Relaxed structures from a DFT study of Mn on In's site at the In core of the perfect 60° dislocation in InP (F-43m)

They can include metastable forms and reference structures, such as a clean host or a free molecule. Learned potentials proposed many of the starting structures, and made any amorphous part.

The defect in the dipole's cell (In287MnP288, charge -2, net moment 4.8 μB), relaxed in r2SCAN:
576
Lattice="19.6787 -20.5315 -0.9592 23.5939 20.5315 0.4259 0 0 16.707" pbc="T T T"
P 25.762 -0.46 -0.334
P 23.935 -3.841 -0.062
In 19.052 -2.974 -0.066
In 26.348 -2.974 -0.056
P 16.711 -3.883 0.04
P 21.713 -7.254 0.125
P 29.092 -7.182 0.138
In 24.119 -6.4 0.091
P 31.577 -3.554 0.095
P 21.512 -17.534 0.211
In 23.97 -16.658 0.204
P 24.137 -14.09 0.224
In 26.585 -13.255 0.229
P 26.644 -10.668 0.192
In 21.778 -9.814 0.2
In 29.08 -9.794 0.217
In 16.906 -6.421 0.208
In 31.519 -6.206 0.195
P 11.421 -0.634 0.239
In 16.798 -16.682 0.27
P 16.948 -14.127 0.338
In 19.342 -13.242 0.263
P 19.379 -10.685 0.262
In 14.616 -9.854 0.398
P 14.551 -7.323 0.409
In 34.201 -2.876 0.412
P 12.24 -10.72 0.535
In 12.062 -3.087 0.454
In 9.825 -6.622 0.641
P 42.136 -0.464 0.584
In 37.453 0.44 0.613
P 34.987 -0.399 0.69
P 7.411 -7.338 0.766
P 9.804 -4.133 0.801
P 37.996 2.959 0.768
In 5.357 -2.935 0.931
In 33.379 4.049 0.925
In 35.838 7.291 0.887
P 31.019 3.172 0.983
P 33.427 6.561 0.993
P 6.037 -0.448 1.142
In 1.313 0.465 1.106
In 28.689 7.32 1.118
In 31.012 10.674 1.1
In 8.569 0.384 1.163
P 9.212 2.898 1.194
P 28.621 9.854 1.203
In 11.796 3.608 1.279
In 26.465 3.868 1.327
P 11.775 6.255 1.256
P 26.322 6.421 1.305
In 14.19 7.212 1.322
P 14.209 9.828 1.259
P 21.489 9.812 1.343
In 16.646 10.676 1.327
In 23.889 10.689 1.305
P 23.952 13.248 1.346
P 16.726 13.259 1.329
In 26.348 14.147 1.296
P 16.861 2.955 1.446
P 19.118 6.389 1.385
In 21.525 7.248 1.37
In 19.173 14.096 1.368
P 19.405 16.658 1.436
P 26.546 16.697 1.394
In 21.86 17.547 1.438
P 14.923 -0.557 1.47
P 24.113 2.964 1.474
In 19.269 3.823 1.475
In 17.265 0.404 1.634
P 22.16 -0.461 1.726
P 29.317 -0.405 1.72
In 24.526 0.433 1.714
P 20.281 -3.849 2.042
In 22.664 -2.986 2.001
In 31.407 0.907 2.015
P 27.679 -3.794 2.067
In 15.501 -3.006 2.11
In 30.122 -2.87 2.121
P 25.375 -7.24 2.191
In 20.488 -6.399 2.206
In 27.799 -6.369 2.209
P 17.931 -17.571 2.348
In 20.35 -16.662 2.305
P 20.522 -14.102 2.346
In 22.939 -13.232 2.313
P 22.991 -10.666 2.29
P 30.279 -10.72 2.318
In 25.414 -9.814 2.273
P 18.109 -7.277 2.296
P 32.73 -7.155 2.307
In 15.797 -13.239 2.435
In 18.187 -9.824 2.354
P 15.805 -10.699 2.474
In 13.36 -6.484 2.511
In 35.203 -6.38 2.455
P 13.222 -3.963 2.521
P 35.395 -3.803 2.507
In 11.044 -9.917 2.638
In 37.908 -2.991 2.569
P 11.015 -7.407 2.712
P 38.558 -0.481 2.693
In 41.007 0.43 2.677
In 34.022 0.677 2.827
In 6.286 -6.446 2.871
In 8.776 -3.177 2.918
In 36.925 3.918 2.863
P 6.374 -3.91 3
P 34.534 3.165 2.988
P 37.006 6.446 2.96
In 29.921 4.03 3.12
In 32.25 7.363 3.097
P 2.444 -0.428 3.191
In 4.913 0.462 3.225
P 5.476 2.993 3.25
P 29.862 6.544 3.232
P 32.215 9.879 3.175
P 9.524 -0.735 3.283
In 7.988 3.796 3.278
P 8.105 6.383 3.282
In 10.571 7.191 3.332
In 27.451 10.713 3.299
In 13.007 10.753 3.332
In 13.558 0.258 3.434
P 13.14 2.84 3.391
P 27.64 3.016 3.45
P 15.454 6.369 3.427
In 25.124 7.276 3.387
P 17.863 9.811 3.421
P 25.069 9.829 3.389
In 20.285 10.666 3.432
P 27.483 13.255 3.371
In 22.782 14.113 3.442
In 15.557 3.781 3.503
In 22.903 3.841 3.547
P 22.74 6.397 3.463
In 17.877 7.234 3.463
P 20.365 13.232 3.453
P 23.011 16.67 3.519
In 25.432 17.587 3.494
P 20.52 2.969 3.583
P 18.543 -0.457 3.765
P 25.759 -0.467 3.839
In 20.917 0.426 3.779
In 28.079 0.509 3.769
P 23.93 -3.844 4.115
In 19.052 -2.974 4.11
In 26.344 -2.983 4.119
P 16.711 -3.882 4.217
P 21.712 -7.256 4.301
P 29.091 -7.184 4.314
In 24.118 -6.404 4.268
P 31.576 -3.559 4.271
P 21.513 -17.534 4.387
In 16.797 -16.682 4.444
In 23.971 -16.659 4.38
P 24.137 -14.091 4.401
In 26.585 -13.256 4.406
In 19.341 -13.243 4.439
P 19.378 -10.686 4.438
P 26.644 -10.669 4.369
In 21.777 -9.816 4.377
In 29.08 -9.796 4.394
In 16.907 -6.42 4.384
In 31.519 -6.21 4.371
P 11.421 -0.634 4.416
P 16.947 -14.127 4.513
In 14.62 -9.851 4.574
P 14.551 -7.321 4.586
In 12.062 -3.087 4.63
In 34.202 -2.884 4.589
P 12.242 -10.715 4.711
In 9.825 -6.62 4.818
P 42.136 -0.464 4.76
In 37.465 0.439 4.791
P 7.411 -7.336 4.942
P 35.002 -0.408 4.87
P 37.992 2.961 4.939
P 9.804 -4.132 4.978
In 5.357 -2.935 5.107
In 33.44 4.061 5.105
In 35.851 7.299 5.064
P 31.078 3.189 5.229
P 33.436 6.57 5.175
P 6.037 -0.448 5.319
In 8.569 0.384 5.34
In 1.314 0.464 5.282
In 28.666 7.34 5.336
In 31.016 10.678 5.28
P 9.212 2.898 5.371
P 11.775 6.255 5.433
P 14.209 9.828 5.436
P 28.62 9.868 5.38
In 11.797 3.608 5.457
In 26.453 3.878 5.532
P 26.311 6.424 5.48
In 14.19 7.212 5.499
In 21.524 7.25 5.548
P 21.488 9.813 5.521
In 16.646 10.676 5.504
In 23.887 10.69 5.483
P 23.952 13.249 5.523
P 16.727 13.259 5.506
In 19.173 14.096 5.545
In 26.347 14.147 5.471
P 14.923 -0.556 5.647
P 16.86 2.955 5.623
P 19.118 6.39 5.562
P 19.405 16.659 5.613
P 26.546 16.697 5.571
In 21.861 17.547 5.615
P 24.109 2.962 5.651
In 19.268 3.824 5.653
In 17.264 0.404 5.811
P 22.163 -0.461 5.902
P 29.316 -0.412 5.901
In 24.53 0.429 5.893
P 20.281 -3.849 6.219
P 27.676 -3.797 6.244
In 22.663 -2.987 6.178
In 31.42 0.87 6.19
In 15.501 -3.005 6.287
In 30.122 -2.884 6.299
In 25.414 -9.815 6.45
P 25.374 -7.241 6.368
In 20.488 -6.399 6.383
In 27.798 -6.372 6.385
P 17.931 -17.57 6.523
In 20.349 -16.662 6.48
P 20.522 -14.102 6.522
In 22.939 -13.232 6.489
P 22.991 -10.666 6.467
P 30.279 -10.72 6.496
In 18.188 -9.824 6.531
P 18.11 -7.277 6.473
P 32.73 -7.157 6.484
In 15.801 -13.237 6.613
In 35.203 -6.382 6.632
P 15.806 -10.698 6.651
In 13.361 -6.483 6.688
P 13.222 -3.962 6.697
P 35.395 -3.806 6.685
In 37.909 -2.993 6.746
In 11.047 -9.914 6.817
P 11.015 -7.405 6.889
P 38.564 -0.483 6.872
In 41.012 0.431 6.855
In 6.287 -6.445 7.049
In 34.043 0.683 6.998
In 36.942 3.919 7.045
In 8.776 -3.176 7.095
P 37.01 6.447 7.139
P 6.375 -3.909 7.176
P 34.551 3.167 7.176
In 29.914 4.047 7.337
In 32.256 7.369 7.282
P 2.443 -0.429 7.369
In 4.912 0.462 7.402
P 5.475 2.993 7.427
P 29.864 6.557 7.422
P 32.217 9.884 7.355
P 9.525 -0.734 7.46
In 7.988 3.795 7.455
P 8.105 6.382 7.459
In 10.571 7.19 7.509
In 27.449 10.72 7.482
In 13.007 10.752 7.509
P 27.483 13.26 7.548
In 13.559 0.259 7.611
P 13.141 2.841 7.568
P 27.642 3.016 7.634
P 15.454 6.369 7.604
P 22.738 6.396 7.64
In 17.878 7.234 7.641
In 25.119 7.278 7.575
P 17.864 9.811 7.598
P 25.069 9.83 7.566
In 20.285 10.666 7.611
P 20.365 13.233 7.631
In 22.782 14.113 7.62
In 15.559 3.782 7.681
In 22.902 3.84 7.728
P 23.011 16.67 7.697
In 25.432 17.586 7.672
P 20.52 2.968 7.761
P 18.544 -0.457 7.942
P 25.762 -0.466 8.017
In 20.918 0.425 7.956
In 28.083 0.507 7.956
P 23.931 -3.844 8.292
In 19.052 -2.974 8.288
In 26.344 -2.984 8.299
In 24.119 -6.403 8.445
P 16.711 -3.882 8.394
P 31.576 -3.56 8.45
P 26.643 -10.669 8.546
P 21.712 -7.255 8.478
P 29.091 -7.185 8.492
In 31.519 -6.212 8.549
P 21.511 -17.534 8.564
In 16.803 -16.681 8.622
In 23.969 -16.659 8.557
P 24.137 -14.091 8.577
In 26.584 -13.256 8.583
In 19.343 -13.242 8.616
P 19.379 -10.685 8.615
In 21.778 -9.815 8.554
In 29.079 -9.797 8.571
In 16.907 -6.42 8.561
P 11.421 -0.633 8.592
P 16.949 -14.126 8.691
In 14.62 -9.851 8.752
P 14.552 -7.32 8.763
In 12.062 -3.086 8.808
In 34.203 -2.884 8.766
P 12.243 -10.714 8.889
P 42.134 -0.463 8.94
In 9.826 -6.62 8.996
P 35.002 -0.408 9.046
In 37.468 0.438 8.968
P 7.411 -7.335 9.12
P 38.001 2.959 9.12
P 9.804 -4.131 9.155
In 35.852 7.299 9.244
In 5.357 -2.935 9.285
In 33.444 4.063 9.291
P 31.087 3.184 9.412
P 33.437 6.571 9.357
P 6.037 -0.449 9.496
In 8.569 0.384 9.517
In 1.312 0.464 9.46
P 9.212 2.898 9.548
In 28.665 7.347 9.533
In 31.017 10.678 9.462
In 11.796 3.608 9.633
P 11.775 6.255 9.61
P 14.209 9.828 9.613
P 28.619 9.874 9.559
In 26.456 3.878 9.727
P 19.12 6.389 9.739
P 26.312 6.424 9.66
In 14.19 7.212 9.676
In 21.526 7.248 9.729
P 21.489 9.812 9.698
In 16.646 10.676 9.681
In 23.889 10.689 9.664
P 23.953 13.248 9.7
P 16.726 13.259 9.684
In 19.173 14.096 9.722
In 26.348 14.145 9.652
P 26.546 16.696 9.748
P 14.924 -0.556 9.824
P 16.863 2.956 9.801
P 24.11 2.962 9.829
In 19.273 3.824 9.834
P 19.404 16.659 9.791
In 21.86 17.547 9.793
In 17.265 0.405 9.988
P 22.164 -0.46 10.079
P 29.316 -0.41 10.087
In 24.532 0.43 10.074
P 20.281 -3.848 10.396
P 27.677 -3.796 10.423
In 22.664 -2.986 10.356
In 31.418 0.871 10.396
P 25.375 -7.241 10.545
In 15.502 -3.005 10.464
In 30.122 -2.883 10.477
P 22.991 -10.666 10.644
In 25.414 -9.815 10.627
P 18.11 -7.276 10.65
In 20.489 -6.399 10.56
In 27.798 -6.371 10.563
P 17.93 -17.57 10.703
In 20.349 -16.662 10.659
P 20.522 -14.102 10.699
In 22.939 -13.232 10.666
P 30.279 -10.72 10.673
In 18.189 -9.823 10.708
P 32.73 -7.156 10.663
In 15.801 -13.237 10.791
P 15.807 -10.697 10.828
In 35.202 -6.38 10.81
In 13.361 -6.482 10.865
P 13.223 -3.961 10.874
P 35.394 -3.803 10.864
In 37.907 -2.991 10.924
In 11.045 -9.915 10.995
In 41.005 0.431 11.035
P 11.015 -7.405 11.066
P 38.555 -0.481 11.056
In 6.286 -6.446 11.228
In 34.045 0.685 11.177
In 36.946 3.92 11.223
In 8.775 -3.177 11.273
P 37.011 6.448 11.318
P 6.374 -3.91 11.354
P 34.558 3.167 11.356
P 2.443 -0.429 11.545
In 29.928 4.037 11.534
In 32.253 7.363 11.468
P 32.217 9.881 11.534
P 9.524 -0.735 11.637
In 4.913 0.462 11.579
P 5.475 2.993 11.603
In 7.988 3.796 11.631
P 8.105 6.382 11.636
P 29.863 6.552 11.605
P 13.141 2.84 11.744
In 10.571 7.19 11.686
P 25.071 9.827 11.744
In 27.452 10.712 11.67
In 13.007 10.753 11.687
P 27.484 13.254 11.728
In 13.559 0.258 11.787
P 27.646 3.018 11.819
P 15.454 6.369 11.781
P 22.742 6.395 11.819
In 17.878 7.234 11.818
In 25.127 7.274 11.763
P 17.864 9.811 11.775
In 20.285 10.666 11.787
P 20.365 13.233 11.807
In 22.782 14.113 11.797
In 25.432 17.587 11.848
P 20.529 2.971 11.94
In 15.558 3.782 11.857
In 22.917 3.84 11.916
P 23.011 16.67 11.873
P 18.545 -0.456 12.118
In 20.92 0.427 12.134
In 28.081 0.511 12.145
P 25.759 -0.464 12.197
P 23.932 -3.843 12.469
In 19.053 -2.972 12.465
In 26.345 -2.98 12.477
In 24.119 -6.402 12.622
P 16.712 -3.881 12.571
P 31.574 -3.557 12.628
P 21.512 -17.534 12.741
In 23.97 -16.658 12.734
P 26.643 -10.668 12.722
In 21.778 -9.815 12.731
In 29.079 -9.795 12.748
P 21.713 -7.255 12.655
P 29.091 -7.183 12.669
In 16.908 -6.418 12.738
In 31.518 -6.209 12.727
In 16.799 -16.682 12.801
P 24.137 -14.09 12.754
In 26.584 -13.255 12.759
In 19.342 -13.242 12.794
P 19.379 -10.685 12.792
P 11.421 -0.634 12.769
P 16.948 -14.127 12.869
In 14.621 -9.849 12.929
P 14.553 -7.319 12.94
In 34.199 -2.877 12.944
In 12.062 -3.087 12.985
P 12.245 -10.713 13.066
P 42.135 -0.464 13.115
In 9.825 -6.622 13.174
P 34.982 -0.401 13.236
In 37.45 0.439 13.152
P 7.411 -7.337 13.297
P 9.804 -4.132 13.332
P 37.996 2.959 13.302
In 35.846 7.301 13.422
In 5.357 -2.935 13.461
In 33.429 4.059 13.465
P 33.438 6.572 13.54
In 1.313 0.465 13.636
P 31.061 3.27 13.643
In 31.014 10.675 13.642
P 6.037 -0.448 13.672
In 8.569 0.384 13.694
P 9.212 2.898 13.724
P 28.623 9.853 13.741
In 11.796 3.608 13.81
P 11.775 6.255 13.787
P 26.323 6.418 13.839
In 28.693 7.316 13.752
P 14.209 9.828 13.79
In 23.889 10.689 13.84
In 26.348 14.147 13.828
P 19.119 6.389 13.915
In 14.19 7.212 13.853
In 21.526 7.248 13.904
P 21.489 9.811 13.874
In 16.646 10.676 13.858
P 23.952 13.248 13.876
P 16.727 13.259 13.86
In 19.173 14.096 13.899
P 26.546 16.697 13.925
P 14.923 -0.557 14
P 16.861 2.955 13.976
P 24.139 2.971 14.012
In 19.27 3.823 14.006
In 26.508 3.869 13.951
P 19.405 16.659 13.967
In 21.86 17.547 13.969
In 17.265 0.404 14.164
P 22.165 -0.458 14.256
P 29.315 -0.391 14.273
In 24.532 0.437 14.254
In 22.665 -2.983 14.533
P 20.283 -3.847 14.573
P 27.682 -3.789 14.599
In 15.501 -3.006 14.641
In 31.374 0.971 14.572
P 25.377 -7.238 14.722
In 20.489 -6.398 14.737
In 27.8 -6.364 14.74
In 30.125 -2.858 14.654
In 20.349 -16.662 14.835
In 22.94 -13.231 14.843
P 22.992 -10.665 14.82
P 30.279 -10.72 14.849
In 25.415 -9.812 14.804
P 18.111 -7.276 14.827
P 32.73 -7.155 14.839
P 17.931 -17.57 14.88
P 20.522 -14.102 14.876
In 18.188 -9.823 14.885
In 15.8 -13.237 14.968
P 15.807 -10.697 15.005
In 13.358 -6.485 15.042
In 35.203 -6.38 14.986
P 35.393 -3.803 15.038
P 13.222 -3.964 15.051
In 37.907 -2.992 15.1
In 11.039 -9.923 15.171
P 11.014 -7.412 15.243
P 38.558 -0.483 15.228
In 41.007 0.431 15.209
In 6.286 -6.446 15.403
In 8.776 -3.177 15.449
In 33.992 0.693 15.36
In 36.932 3.921 15.402
P 6.375 -3.91 15.53
P 34.547 3.169 15.536
P 37.01 6.449 15.493
In 32.198 7.343 15.636
P 2.443 -0.428 15.721
Mn 29.962 4.004 15.684
P 32.214 9.866 15.708
P 9.525 -0.735 15.814
In 4.913 0.462 15.756
P 5.476 2.993 15.78
In 7.988 3.796 15.808
P 8.105 6.383 15.812
P 29.869 6.407 15.779
In 27.454 10.715 15.837
P 13.141 2.84 15.921
In 10.571 7.191 15.862
In 25.127 7.272 15.928
P 25.072 9.827 15.919
In 13.007 10.753 15.863
P 27.483 13.257 15.903
In 13.559 0.258 15.964
P 27.768 3.075 16.014
In 15.558 3.781 16.033
P 15.454 6.369 15.958
P 22.741 6.395 15.994
In 17.877 7.234 15.994
P 17.864 9.811 15.951
In 20.285 10.666 15.963
P 20.365 13.232 15.984
In 22.782 14.113 15.973
P 23.012 16.67 16.05
In 25.432 17.587 16.025
P 20.522 2.968 16.113
In 22.907 3.837 16.078
P 18.543 -0.457 16.295
In 20.918 0.426 16.309
In 28.067 0.563 16.309
